Relaxed structures from a DFT study of interstitial Si in Mg3CdTe4 (P-43m)

They can include metastable forms and reference structures, such as a clean host or a free molecule. Learned potentials proposed many of the starting structures, and made any amorphous part.

A periodic cell (Cd12Mg36SiTe48, charge -1, atomic moments summing to 0.4 μB), relaxed in r2SCAN+rVV10:
97
Lattice="6.4584 12.9167 6.4584 6.4584 6.4584 -12.9167 -6.4584 12.9167 -6.4584" pbc="T T T"
Te 1.629 20.931 -17.732
Mg 0.017 16.13 -16.121
Mg 3.236 19.344 -16.103
Te 1.634 17.712 -14.508
Te 4.864 20.944 -14.507
Te 4.841 27.593 -14.421
Mg 3.243 22.639 -12.986
Mg 3.251 9.681 -12.89
Cd 0.044 12.921 -12.906
Mg -3.204 16.144 -12.886
Mg 3.242 16.104 -12.904
Cd -0.001 19.368 -12.869
Cd 6.451 32.255 -12.884
Te 1.661 14.527 -11.251
Te 8.022 14.641 -11.251
Te 4.846 17.717 -11.312
Te 1.673 21.038 -11.311
Te 4.824 24.2 -11.282
Te 4.853 11.26 -11.246
Te -1.618 17.719 -11.235
Mg 3.298 19.392 -9.779
Mg 0.005 9.676 -9.652
Mg 6.548 9.705 -9.656
Mg 9.688 19.385 -9.661
Mg 0.049 22.575 -9.664
Mg 6.485 22.62 -9.691
Mg 3.235 25.839 -9.681
Mg 3.241 6.485 -9.627
Mg 3.25 12.893 -9.647
Mg 0.033 16.128 -9.619
Mg 6.398 16.188 -9.622
Mg 9.357 13.249 -9.287
Te -1.647 14.379 -8.231
Te 1.75 17.789 -8.223
Te 4.859 8.107 -8.065
Te 1.655 11.253 -8.059
Te 8.083 17.763 -8.054
Te 4.858 21.005 -8.124
Te 11.297 21 -8.069
Te 1.644 24.22 -8.082
Te 8.127 24.193 -8.087
Te 4.837 27.456 -8.072
Te 4.769 14.581 -8.035
Te 7.86 11.366 -7.827
Cd 0.016 12.953 -6.461
Mg 3.142 16.202 -6.453
Mg 3.267 22.6 -6.508
Cd 0.012 6.464 -6.401
Mg -3.206 9.696 -6.428
Mg 3.235 9.656 -6.419
Mg -3.062 16.015 -6.405
Mg 9.65 16.212 -6.357
Cd 6.441 19.395 -6.417
Cd 0.052 19.444 -6.342
Cd 6.248 12.999 -6.235
Si -0.771 17.179 -5.754
Te 4.879 24.141 -4.877
Te 1.665 8.057 -4.758
Te -1.603 11.284 -4.803
Te 1.708 14.479 -4.785
Te 4.796 17.756 -4.802
Te 8.107 21.009 -4.794
Te 1.704 21.119 -4.785
Te 4.757 11.215 -4.694
Te 8.06 14.587 -4.746
Te 11.274 17.75 -4.745
Te -2.529 17.485 -3.904
Mg -0.069 16.113 -3.321
Mg 3.21 25.706 -3.318
Mg 0.05 3.232 -3.168
Mg -3.194 6.456 -3.217
Mg 0.015 9.68 -3.207
Mg 6.439 16.199 -3.177
Mg 3.201 19.39 -3.208
Mg -0.004 22.626 -3.214
Mg 3.273 6.428 -3.138
Mg 3.225 12.88 -3.134
Te 1.583 17.723 -1.67
Te -1.595 8.062 -1.611
Te 4.868 8.11 -1.605
Te 1.649 11.232 -1.58
Te 4.816 14.575 -1.606
Te 8.107 17.755 -1.585
Te 4.829 20.993 -1.599
Te 1.636 24.176 -1.613
Te 1.718 4.76 -1.536
Cd 0.049 6.415 0.036
Mg 3.271 9.663 0.035
Cd 0.036 12.889 0.022
Cd 6.457 12.935 0.011
Mg 3.209 16.181 -0.001
Cd 0.011 19.366 0.006
Te 8.1 14.547 1.648
Te 1.658 14.559 1.644
Te 4.827 11.303 1.656
Te 4.846 17.711 1.666
Te 1.655 21.003 1.654

A periodic cell (Cd12Mg36SiTe48, charge -1, atomic moments summing to 0.4 μB), relaxed in r2SCAN+rVV10:
97
Lattice="6.4584 12.9167 6.4584 6.4584 6.4584 -12.9167 -6.4584 12.9167 -6.4584" pbc="T T T"
Te 1.559 20.989 -17.654
Mg 0.004 16.183 -16.164
Mg 3.23 19.391 -16.112
Te 1.632 17.75 -14.533
Te 4.838 21.006 -14.518
Te 4.628 27.503 -14.327
Cd 0.208 13.12 -13.025
Mg 3.214 9.7 -12.895
Cd 6.483 12.923 -12.884
Mg 3.308 16.213 -12.93
Cd -0.032 19.369 -12.909
Mg 3.233 22.611 -12.906
Cd 6.432 25.862 -12.923
Cd 6.398 6.469 -12.846
Te 4.816 11.292 -11.262
Te 1.751 14.646 -11.268
Te -1.665 17.72 -11.288
Te 4.898 17.761 -11.281
Te 1.623 21.004 -11.296
Te 4.824 24.205 -11.264
Te 8.093 27.473 -11.264
Mg 6.531 22.608 -9.757
Mg 3.221 12.917 -9.652
Mg -0.056 16.088 -9.71
Mg 6.483 16.13 -9.664
Mg 3.23 19.362 -9.737
Mg 3.219 25.896 -9.743
Mg 3.177 6.499 -9.626
Mg 6.441 9.728 -9.628
Te 1.66 17.658 -8.21
Te 4.904 20.987 -8.216
Te 1.611 24.265 -8.187
Te 4.79 8.122 -8.053
Te 1.591 11.294 -8.079
Te 8.1 11.31 -8.059
Te -1.703 14.503 -8.117
Te 4.827 14.556 -8.072
Te 8.054 17.77 -8.056
Te 11.256 21.012 -8.067
Te 8.14 24.207 -8.136
Te 4.827 27.508 -8.131
Mg 3.591 22.937 -6.795
Mg -3.334 16.042 -6.452
Mg 3.221 16.174 -6.451
Cd 0.118 19.266 -6.502
Cd 0.016 6.485 -6.397
Mg -3.226 9.707 -6.431
Mg 3.193 9.721 -6.43
Cd 6.46 12.925 -6.428
Cd -0.025 12.962 -6.444
Cd 6.415 19.407 -6.415
Mg 9.546 16.213 -6.31
Te 5.067 24.445 -4.918
Te 1.656 8.104 -4.774
Te -1.63 11.305 -4.788
Te 4.81 11.288 -4.805
Te 1.626 14.582 -4.805
Te -1.787 17.6 -4.843
Te 4.731 17.823 -4.787
Te 8.06 21.041 -4.792
Te 7.967 14.607 -4.728
Te 11.217 17.78 -4.745
Te 2.51 21.95 -4.552
Si 0.631 20.221 -4.266
Mg 3.199 25.704 -3.258
Mg 3.232 6.442 -3.198
Mg -3.187 6.474 -3.247
Mg 0.017 9.709 -3.206
Mg 6.433 9.66 -3.232
Mg 3.217 12.929 -3.22
Mg -0.045 16.189 -3.233
Mg 6.338 16.218 -3.163
Mg -3.154 19.369 -3.21
Mg 3.083 19.483 -3.209
Mg 6.373 22.631 -3.234
Mg -0.027 22.448 -3.061
Te 1.607 4.804 -1.628
Te 4.857 8.039 -1.638
Te -1.606 8.098 -1.629
Te 1.683 11.26 -1.608
Te 4.808 14.522 -1.587
Te 1.617 17.71 -1.566
Te 8.061 17.746 -1.596
Te 4.838 20.991 -1.559
Te 1.567 24.217 -1.529
Mg 3.304 9.645 0.018
Cd 0.058 12.931 -0.008
Cd 6.458 12.864 0.046
Mg 3.239 16.136 0.028
Mg 9.663 16.117 0.001
Te 1.671 8.087 1.662
Te 4.884 11.201 1.702
Te 1.708 14.51 1.653
Te 8.091 14.519 1.656
Te 4.843 17.727 1.651
Mg 6.448 16.114 3.245
Mg 3.269 12.853 3.254

A periodic cell (Cd6Mg18SiTe24, charge -1, atomic moments summing to 0.4 μB), relaxed in r2SCAN+rVV10 with forces of up to 0.11 eV/Å left:
49
Lattice="6.4584 -6.4584 6.4584 6.4584 -6.4584 -6.4584 6.4584 12.9167 0" pbc="T T T"
Te 8.045 -4.97 -4.898
Te 11.349 4.793 -4.902
Te 8.302 1.627 -4.627
Mg 9.773 -6.625 -3.337
Mg 6.535 -3.265 -3.251
Mg 9.73 6.37 -3.306
Mg 9.836 -0.163 -3.152
Mg 6.517 3.19 -3.19
Mg 12.968 3.243 -3.238
Mg 12.914 -3.52 -3.09
Si 12.163 -6.141 -2.103
Te 10.435 -4.219 -1.942
Te 4.836 1.594 -1.69
Te 17.649 1.684 -1.696
Te 11.334 7.99 -1.741
Te 8.114 -8.087 -1.605
Te 14.566 -1.752 -1.644
Te 7.999 -1.547 -1.585
Te 11.377 1.597 -1.634
Te 8.147 4.804 -1.635
Mg 9.589 9.519 -0.245
Mg 9.726 -9.646 0.044
Cd 6.513 -6.406 0.035
Mg 16.184 -3.294 0.015
Cd 12.996 -0.054 -0.02
Cd 6.366 0.024 0.037
Mg 9.715 3.157 -0.027
Cd 6.453 6.407 -0.016
Mg 3.353 3.064 0.114
Cd 13.155 -6.359 0.163
Mg 9.444 -3.062 0.297
Te 4.689 -1.814 1.338
Te 8.158 1.537 1.622
Te 14.588 1.603 1.626
Te 11.27 4.808 1.586
Te 8.084 8.063 1.595
Te 11.351 -8.079 1.667
Te 11.375 -1.645 1.674
Te 4.983 4.722 1.653
Te 7.916 -4.748 1.831
Mg 9.665 -6.46 3.175
Mg 12.873 3.177 3.154
Mg 9.655 6.411 3.198
Mg 9.702 -0.103 3.295
Mg 6.276 -2.856 3.376
Te 14.492 4.791 4.704
Te 11.297 1.594 4.808
Te 8.321 -1.818 4.942
Cd 12.874 6.492 6.297

A periodic cell (Cd6Mg18SiTe24, charge +1, atomic moments summing to 0.4 μB), relaxed in r2SCAN+rVV10 with forces of up to 0.11 eV/Å left:
49
Lattice="6.4584 -6.4584 6.4584 6.4584 -6.4584 -6.4584 6.4584 12.9167 0" pbc="T T T"
Te 11.278 -1.562 -4.864
Te 11.308 4.739 -4.881
Te 8.047 -4.818 -4.774
Mg 12.934 3.081 -3.356
Mg 9.681 -6.683 -3.255
Mg 6.428 -2.903 -3.309
Mg 9.691 0.13 -3.34
Mg 9.741 6.372 -3.289
Si 7.953 -4.851 -1.943
Te 5.005 -4.876 -1.765
Te 11.167 -4.792 -1.759
Te 14.548 -1.611 -1.687
Te 8.068 -1.374 -1.674
Te 11.302 1.627 -1.665
Te 4.727 1.716 -1.676
Te 14.573 4.548 -1.675
Te 8.115 4.789 -1.691
Cd 12.863 -6.409 -0.125
Mg 3.333 -3.258 -0.111
Mg 16.127 -3.233 -0.09
Mg 9.651 -3.075 -0.116
Cd 6.485 6.444 -0.092
Cd 12.933 -0.001 -0.024
Cd 6.398 0.182 -0.007
Mg 16.209 3.059 -0.004
Mg 9.677 3.191 -0.046
Mg 3.208 3.316 0.012
Cd 12.959 6.202 -0.022
Cd 6.475 12.812 -0.035
Te 8.072 -4.812 1.435
Te 11.189 -8.012 1.5
Te 14.48 -4.783 1.522
Te 4.868 -1.645 1.532
Te 8.189 8.056 1.495
Te 11.266 -1.617 1.589
Te 11.262 4.752 1.63
Te 14.58 1.578 1.661
Te 8.081 1.683 1.66
Mg 9.649 -6.381 3.14
Mg 6.479 -3.246 3.135
Mg 12.89 -3.215 3.18
Mg 9.677 -0.004 3.199
Mg 12.947 3.204 3.22
Mg 6.425 3.296 3.185
Mg 9.707 6.462 3.19
Te 8.169 -8.096 4.76
Te 4.923 -4.878 4.77
Te 8.051 -1.639 4.774
Te 11.284 1.622 4.777

A periodic cell (Cd6Mg18SiTe24, charge +3, atomic moments summing to 0.5 μB), relaxed in r2SCAN+rVV10:
49
Lattice="6.4584 -6.4584 6.4584 6.4584 -6.4584 -6.4584 6.4584 12.9167 0" pbc="T T T"
Te 8.052 -4.852 -4.873
Te 8.159 1.621 -4.894
Te 11.292 4.832 -4.822
Mg 9.616 -6.461 -3.274
Mg 6.46 -3.269 -3.276
Mg 12.879 -3.178 -3.261
Mg 9.735 0.02 -3.265
Mg 6.655 3.252 -3.275
Mg 12.901 3.233 -3.241
Mg 9.726 6.464 -3.246
Te 11.281 -4.858 -1.736
Te 8.067 -1.6 -1.747
Te 4.774 1.709 -1.739
Te 8.118 -8.114 -1.644
Te 4.813 -4.765 -1.646
Te 14.541 -1.685 -1.645
Te 17.691 1.595 -1.637
Te 11.237 1.66 -1.633
Te 8.119 4.869 -1.644
Mg 9.666 -3.228 -0.226
Cd 13.093 0.181 -0.196
Cd 12.699 6.256 -0.22
Mg 16.206 -3.189 -0.023
Mg 16.109 3.176 -0.013
Mg 9.695 3.29 -0.015
Cd 6.475 6.491 -0.037
Mg 9.606 9.648 -0.017
Cd 12.758 -6.303 0.122
Cd 6.606 -0.162 0.128
Mg 3.216 3.245 0.136
Te 11.292 -8.153 1.578
Te 11.212 -1.683 1.633
Te 4.731 -1.611 1.565
Te 8.041 1.716 1.575
Te 4.843 4.869 1.597
Te 8.054 8.093 1.641
Te 8.141 -4.756 1.66
Te 14.545 1.626 1.669
Te 11.259 4.841 1.669
Mg 9.685 -6.641 3.211
Mg 6.234 -3.239 3.196
Si 9.679 -3.218 3.185
Mg 9.666 0.192 3.182
Mg 12.898 3.226 3.206
Mg 9.622 6.466 3.215
Te 8.12 -1.682 4.72
Te 11.289 1.65 4.809
Te 14.512 4.798 4.813
Cd 12.882 6.427 6.423

A periodic cell (Cd6Mg18SiTe24), relaxed in r2SCAN+rVV10 with forces of up to 0.12 eV/Å left:
49
Lattice="6.4584 -6.4584 6.4584 6.4584 -6.4584 -6.4584 6.4584 12.9167 0" pbc="T T T"
Te 10.92 -1.797 -4.924
Te 11.275 4.606 -4.869
Te 8.096 -4.957 -4.783
Si 13.435 0.559 -4.071
Mg 6.493 -3.254 -3.288
Mg 12.621 -3.244 -3.319
Mg 9.669 0.094 -3.315
Mg 9.735 6.354 -3.337
Mg 9.684 -6.586 -3.207
Mg 12.814 3.012 -3.053
Te 14.324 -1.343 -1.99
Te 8.076 4.747 -1.79
Te 11.359 7.969 -1.756
Te 8.069 -1.577 -1.717
Te 4.815 1.616 -1.699
Te 11.195 -4.874 -1.6
Te 14.477 4.777 -1.576
Te 11.468 -11.316 -1.438
Te 10.967 1.703 -1.429
Mg 3.479 -3.141 -0.28
Mg 16.101 -3.196 -0.237
Mg 9.601 -3.195 -0.058
Mg 3.027 3.055 -0.134
Cd 6.498 -6.459 0.039
Cd 12.905 -6.501 -0.034
Cd 6.561 0.113 -0.049
Cd 12.775 0.092 -0.025
Mg 16.139 3.198 -0.012
Cd 6.534 6.116 0.058
Cd 6.543 12.71 0.112
Mg 9.481 3.366 0.154
Te 14.523 -4.75 1.468
Te 4.922 -1.528 1.525
Te 11.281 -8.123 1.612
Te 8.073 -4.786 1.639
Te 11.214 -1.627 1.578
Te 14.569 1.556 1.592
Te 11.33 4.786 1.656
Te 8.016 1.696 1.771
Te 8.856 8.74 2.012
Mg 12.846 -3.262 3.109
Mg 9.687 -6.466 3.164
Mg 6.377 -3.23 3.189
Mg 9.697 0.008 3.249
Mg 12.93 3.105 3.222
Mg 10.012 6.549 3.26
Te 8.036 -1.65 4.746
Te 14.566 4.778 4.731
Te 11.36 1.529 4.888

A periodic cell (Cd6Mg18SiTe24, charge -2), relaxed in r2SCAN+rVV10 with forces of up to 0.17 eV/Å left:
49
Lattice="6.4584 -6.4584 6.4584 6.4584 -6.4584 -6.4584 6.4584 12.9167 0" pbc="T T T"
Cd 12.895 6.353 -6.419
Te 8.102 -4.957 -4.82
Te 8.093 1.454 -4.794
Te 11.292 4.697 -4.802
Mg 9.61 -6.773 -3.311
Mg 6.509 -3.26 -3.304
Mg 9.913 -0.037 -3.271
Mg 9.693 6.402 -3.315
Mg 12.777 -3.236 -3.165
Mg 12.836 2.981 -3.199
Te 4.854 -4.854 -1.755
Te 8.073 4.773 -1.77
Te 11.157 -4.983 -1.672
Te 8.165 -1.643 -1.741
Te 4.804 1.626 -1.736
Te 17.667 1.469 -1.533
Te 14.379 4.802 -1.519
Te 14.481 -1.883 -1.41
Te 11.084 1.649 -1.39
Mg 3.509 -2.911 -0.327
Cd 6.731 0.235 -0.19
Cd 12.9 -6.522 -0.064
Mg 9.64 -3.291 -0.062
Cd 6.647 6.602 -0.087
Cd 12.866 -0.047 -0.018
Mg 3.152 3.128 -0.036
Mg 16.077 3.183 -0.024
Mg 16.195 -3.438 0.078
Mg 9.568 3.379 0.114
Cd 12.85 6.5 0.067
Te 5.107 -1.349 1.424
Te 4.785 4.679 1.514
Te 11.255 -8.142 1.606
Te 8.011 -4.754 1.648
Te 11.202 -1.707 1.608
Te 14.496 1.596 1.634
Te 8.085 1.727 1.742
Te 11.184 4.936 1.713
Te 9.049 9.127 1.974
Si 7.196 7.246 2.231
Mg 9.645 -6.446 3.123
Mg 6.126 -3.309 3.144
Mg 12.918 -3.28 3.119
Mg 9.578 -0.109 3.21
Mg 12.8 3.207 3.151
Mg 9.352 6.39 3.287
Te 11.221 1.541 4.706
Te 14.484 4.848 4.671
Te 7.959 -1.792 4.759

A periodic cell (Cd12Mg36SiTe48, charge -2), relaxed in r2SCAN+rVV10:
97
Lattice="6.4584 12.9167 6.4584 6.4584 6.4584 -12.9167 -6.4584 12.9167 -6.4584" pbc="T T T"
Te 1.598 21.022 -17.645
Mg 0.012 16.197 -16.183
Te 1.652 17.754 -14.55
Te 4.657 27.509 -14.317
Cd 0.309 13.22 -13.097
Mg 3.205 9.696 -12.877
Mg 3.351 16.239 -12.946
Cd -0.027 19.361 -12.917
Mg 3.252 22.614 -12.918
Cd 6.436 6.468 -12.801
Te 4.828 11.295 -11.266
Te 1.796 14.698 -11.263
Te -1.655 17.706 -11.292
Te 4.919 17.785 -11.285
Te 1.637 21 -11.314
Te 4.838 24.201 -11.27
Te 8.104 27.465 -11.253
Te 8.161 20.918 -11.176
Mg 3.187 12.882 -9.663
Mg -0.053 16.077 -9.682
Mg 6.48 16.125 -9.669
Mg 3.213 19.337 -9.721
Mg 6.512 22.602 -9.737
Mg 3.231 25.878 -9.749
Mg 3.152 6.499 -9.617
Mg 6.455 9.737 -9.617
Mg 9.736 19.274 -9.59
Te -1.749 14.452 -8.165
Te 1.598 17.711 -8.171
Te 4.868 20.994 -8.201
Te 1.609 24.252 -8.219
Te 4.831 27.526 -8.157
Te 4.791 8.122 -8.061
Te 1.521 11.233 -8.15
Te 8.118 11.333 -8.068
Te 4.796 14.552 -8.099
Te 8.163 24.204 -8.15
Te 8.043 17.733 -8.017
Te 11.267 20.995 -8.02
Mg 3.6 22.994 -6.768
Mg 3.16 9.733 -6.473
Cd -0.028 12.955 -6.497
Cd 6.456 12.95 -6.457
Mg 3.198 16.2 -6.47
Cd 0.001 6.489 -6.387
Mg -3.233 16.066 -6.42
Cd 6.394 19.413 -6.412
Cd 0.194 19.544 -6.439
Mg 3.208 29.015 -6.446
Mg 9.557 16.177 -6.285
Te 5.185 24.553 -5.002
Te 4.79 11.305 -4.857
Te 1.662 8.107 -4.787
Te -1.635 11.293 -4.825
Te 1.614 14.578 -4.834
Te -1.684 17.672 -4.848
Te 4.755 17.791 -4.789
Te 8.03 21.047 -4.78
Te 7.96 14.587 -4.711
Te 11.206 17.792 -4.732
Te 2.693 22.152 -4.446
Si 0.856 20.27 -4.174
Mg -3.158 6.464 -3.258
Mg 6.421 9.674 -3.287
Mg 6.191 22.577 -3.317
Mg 3.174 25.527 -3.329
Mg 0.034 3.152 -3.163
Mg 3.227 6.428 -3.215
Mg 0.021 9.722 -3.232
Mg -3.2 12.937 -3.209
Mg 3.221 12.944 -3.239
Mg 0.025 16.247 -3.219
Mg -3.102 19.386 -3.214
Mg 3.012 19.366 -3.206
Mg -0.037 22.425 -3.185
Mg 6.342 16.214 -3.147
Te 4.824 8.077 -1.697
Te 1.648 4.788 -1.601
Te -1.582 8.1 -1.635
Te 1.674 11.282 -1.625
Te 4.812 14.511 -1.578
Te -1.597 14.571 -1.63
Te 8.062 17.737 -1.573
Te 4.792 20.922 -1.549
Te 1.511 24.196 -1.514
Te 1.675 17.585 -1.415
Cd 0.053 6.469 0.033
Mg 3.304 9.67 -0.001
Cd 6.487 12.86 0.031
Cd 0.074 12.973 -0.015
Cd 0.016 19.39 -0.037
Mg 3.209 22.604 -0.001
Mg 3.286 16.051 0.155
Te 1.69 8.096 1.661
Te 4.86 11.244 1.68
Te 8.121 14.48 1.674
Te 4.906 17.697 1.705

A periodic cell (Cd6Mg18SiTe24, charge +1, atomic moments summing to 0.4 μB), relaxed in r2SCAN+rVV10 with forces of up to 0.13 eV/Å left:
49
Lattice="6.4584 -6.4584 6.4584 6.4584 -6.4584 -6.4584 6.4584 12.9167 0" pbc="T T T"
Te 8.082 -4.802 -4.863
Te 11.126 -1.647 -4.917
Te 11.325 4.837 -4.831
Si 13.222 -0.305 -3.643
Mg 9.669 -6.426 -3.266
Mg 6.454 -3.202 -3.277
Mg 9.703 6.468 -3.275
Mg 9.618 0.041 -3.2
Mg 12.903 3.262 -3.2
Te 8.113 -8.075 -1.661
Te 4.866 -4.848 -1.694
Te 11.266 -4.79 -1.676
Te 4.845 1.619 -1.678
Te 8.143 4.777 -1.705
Te 8.065 -1.632 -1.645
Te 11.271 1.638 -1.616
Te 14.603 -1.676 -1.506
Mg 3.339 -3.119 -0.206
Mg 3.109 3.137 -0.187
Cd 6.515 6.41 -0.149
Mg 9.688 -9.663 -0.022
Cd 12.867 -6.454 -0.05
Cd 6.493 -6.45 -0.019
Mg 9.666 -3.221 -0.035
Cd 6.441 -0.01 -0.003
Mg 9.667 3.237 0.036
Mg 16.252 -3.332 0.107
Cd 12.904 0.017 0.066
Te 8.139 8.207 1.541
Te 11.267 -8.077 1.608
Te 8.085 -4.797 1.608
Te 14.505 -4.842 1.61
Te 4.779 -1.621 1.603
Te 11.247 -1.64 1.616
Te 8.074 1.631 1.621
Te 14.573 1.658 1.624
Te 11.303 4.828 1.599
Mg 9.683 -6.43 3.175
Mg 6.422 -3.218 3.172
Mg 12.892 -3.223 3.181
Mg 9.672 -0.002 3.2
Mg 6.473 3.212 3.192
Mg 12.915 3.225 3.196
Mg 9.758 6.431 3.212
Te 8.068 -8.058 4.753
Te 4.813 -4.8 4.801
Te 8.039 -1.608 4.759
Te 11.295 1.616 4.789
Cd 6.462 -6.435 6.417

A periodic cell (Cd6Mg18SiTe24, charge +4), relaxed in HSE06:
49
Lattice="6.4584 -6.4584 6.4584 6.4584 -6.4584 -6.4584 6.4584 12.9167 0" pbc="T T T"
Cd 6.333 -6.335 -6.314
Te 11.446 4.729 -4.806
Te 8.048 -4.671 -4.673
Te 8.142 1.665 -4.745
Mg 9.791 -0.01 -3.32
Mg 9.748 6.282 -3.35
Si 6.592 -3.202 -3.196
Mg 13.063 3.105 -3.218
Mg 6.487 3.295 -3.221
Mg 9.77 -6.429 -3.111
Te 5.078 -4.69 -1.742
Te 8.011 -1.713 -1.729
Te 11.339 1.59 -1.666
Te 8.173 4.852 -1.654
Te 8.205 -8.139 -1.63
Te 11.366 -4.776 -1.64
Te 14.687 -1.684 -1.624
Te 4.857 1.733 -1.563
Cd 13.234 -6.217 -0.196
Cd 12.834 -0.217 -0.191
Mg 16.247 3.095 -0.137
Mg 9.719 3.176 -0.081
Mg 9.764 -3.269 -0.005
Mg 16.226 -3.275 0.036
Cd 6.44 0.074 0.013
Mg 3.319 3.392 0.048
Cd 6.528 6.449 -0.029
Cd 6.72 -6.702 0.203
Mg 3.261 -3.104 0.155
Te 8.156 -4.815 1.62
Te 11.29 -1.643 1.614
Te 8.18 1.585 1.571
Te 14.595 1.624 1.623
Te 11.266 4.803 1.568
Te 8.214 8.048 1.577
Te 4.866 -1.535 1.671
Te 4.968 4.829 1.668
Te 11.528 -8.204 1.78
Mg 6.518 -3.178 3.193
Mg 9.736 -0.001 3.209
Mg 6.614 3.204 3.192
Mg 12.758 3.201 3.22
Mg 16.101 3.223 3.242
Mg 9.732 6.421 3.212
Mg 9.726 -6.274 3.354
Te 4.951 -4.866 4.736
Te 8.097 -8.066 4.822
Te 8.148 -1.65 4.811
Te 11.304 1.58 4.852

A periodic cell (Cd6Mg18SiTe24, charge +3, net moment 1 μB), relaxed in HSE06:
49
Lattice="6.4584 -6.4584 6.4584 6.4584 -6.4584 -6.4584 6.4584 12.9167 0" pbc="T T T"
Cd 6.39 -6.339 -6.323
Te 8.151 1.649 -4.763
Te 11.405 4.762 -4.823
Te 8.144 -4.741 -4.749
Mg 9.793 -0.002 -3.282
Mg 9.756 6.307 -3.273
Mg 9.789 -6.444 -3.169
Mg 3.247 -3.229 -3.232
Si 6.621 -3.203 -3.215
Mg 13.016 3.149 -3.228
Mg 6.497 3.258 -3.219
Te 8.17 -8.106 -1.668
Te 4.967 -4.78 -1.671
Te 8.109 -1.671 -1.684
Te 11.359 -4.796 -1.632
Te 14.668 -1.67 -1.625
Te 1.668 -1.621 -1.639
Te 11.342 1.617 -1.638
Te 4.872 1.68 -1.594
Te 8.154 4.821 -1.636
Cd 12.857 -0.176 -0.153
Mg 9.771 -9.74 -0.137
Cd 13.171 -6.283 -0.146
Mg 16.214 -3.27 0.025
Mg 9.776 -3.244 0.001
Cd 6.483 0.04 0.001
Mg 9.718 3.189 -0.035
Mg 3.334 3.331 0.023
Cd 6.527 6.442 -0.015
Cd 6.676 -6.63 0.142
Mg 3.281 -3.187 0.135
Te 8.138 -4.789 1.611
Te 4.885 -1.58 1.645
Te 11.316 -1.635 1.639
Te 8.161 1.599 1.604
Te 14.612 1.63 1.626
Te 11.292 4.82 1.587
Te 8.174 8.053 1.615
Te 11.405 -8.112 1.671
Te 4.94 4.828 1.66
Mg 6.514 -3.188 3.214
Mg 9.732 0.002 3.222
Mg 6.576 3.216 3.21
Mg 12.8 3.208 3.224
Mg 9.737 6.435 3.222
Mg 9.734 -6.302 3.269
Te 4.93 -4.854 4.769
Te 8.156 -1.654 4.821
Te 11.318 1.591 4.85

A periodic cell (Cd6Mg18SiTe24, charge +2), relaxed in HSE06:
49
Lattice="6.4584 -6.4584 6.4584 6.4584 -6.4584 -6.4584 6.4584 12.9167 0" pbc="T T T"
Te 11.264 4.792 -4.905
Te 8.076 1.62 -4.842
Te 8.053 -4.844 -4.742
Mg 6.282 -2.988 -3.497
Mg 9.899 -6.586 -3.419
Mg 9.704 6.44 -3.353
Mg 9.729 -0.006 -3.306
Mg 12.895 3.221 -3.339
Te 8.045 -7.931 -1.751
Si 7.904 -4.913 -1.828
Te 8.071 -1.734 -1.751
Te 5.01 -4.853 -1.744
Te 11.228 -4.812 -1.741
Te 14.526 -1.664 -1.663
Te 11.312 1.629 -1.695
Te 4.802 1.651 -1.673
Te 8.139 4.867 -1.686
Cd 12.966 -6.397 -0.108
Mg 16.117 -3.272 -0.057
Mg 3.252 -3.248 -0.095
Cd 6.481 0.017 -0.11
Mg 9.656 3.175 -0.094
Mg 16.105 3.257 -0.116
Mg 9.794 -3.139 -0.011
Cd 12.943 0.014 -0.045
Mg 3.265 3.264 -0.003
Cd 6.493 6.471 -0.047
Cd 12.768 6.261 0.204
Te 11.148 -7.931 1.426
Te 8.072 -4.815 1.459
Te 4.935 -1.731 1.471
Te 11.33 -1.594 1.626
Te 8.095 1.582 1.568
Te 14.577 1.68 1.573
Te 4.862 4.838 1.581
Te 8.144 8.111 1.577
Te 11.155 4.693 1.714
Mg 6.486 3.235 3.13
Mg 9.655 -6.391 3.175
Mg 6.489 -3.252 3.185
Mg 12.942 -3.205 3.218
Mg 9.692 -0.008 3.208
Mg 12.937 3.183 3.246
Mg 9.642 6.468 3.25
Te 8.122 -8.067 4.774
Te 4.841 -4.808 4.786
Te 8.095 -1.668 4.794
Te 11.284 1.609 4.804
Cd 12.872 6.405 6.407

A periodic cell (Cd6Mg18SiTe24, charge +1, net moment 1 μB), relaxed in HSE06:
49
Lattice="6.4584 -6.4584 6.4584 6.4584 -6.4584 -6.4584 6.4584 12.9167 0" pbc="T T T"
Si 5.464 -5.462 -5.075
Te 11.22 -1.706 -4.833
Te 8.147 1.7 -4.838
Te 8.07 -4.952 -4.706
Te 11.416 4.857 -4.707
Mg 9.693 0.005 -3.264
Mg 9.75 -6.58 -3.1
Mg 6.487 -3.193 -3.115
Mg 13.056 3.178 -3.111
Mg 9.651 6.421 -3.102
Te 14.563 -1.627 -1.676
Te 4.799 1.641 -1.659
Te 11.29 1.624 -1.662
Te 4.863 -4.863 -1.573
Te 11.303 -4.82 -1.634
Te 8.137 -1.593 -1.606
Te 8.058 4.776 -1.58
Te 8.197 -8.188 -1.5
Cd 6.515 -6.511 0.022
Cd 12.997 -6.399 -0.029
Mg 9.727 -3.213 -0.004
Mg 16.171 -3.151 -0.023
Cd 12.898 -0.035 -0.048
Cd 6.474 0.06 -0.043
Mg 3.167 3.186 -0.026
Mg 9.696 3.182 -0.003
Cd 6.354 6.398 -0.026
Mg 9.851 -9.828 0.092
Mg 9.715 9.639 0.056
Te 11.429 -8.112 1.598
Te 8.147 -4.839 1.6
Te 4.819 -1.57 1.566
Te 11.296 -1.621 1.637
Te 14.604 1.505 1.605
Te 8.099 1.622 1.639
Te 11.317 4.763 1.604
Te 8.005 8.07 1.557
Mg 9.604 6.385 3.049
Mg 9.802 -6.466 3.112
Mg 6.536 -3.13 3.063
Mg 12.929 3.101 3.128
Mg 12.913 -3.225 3.218
Mg 9.698 0.003 3.228
Mg 6.464 3.213 3.209
Te 4.709 -4.705 4.447
Te 8.266 -8.264 4.609
Te 8.096 -1.644 4.805
Te 11.27 1.66 4.826
Cd 6.504 -6.496 5.64
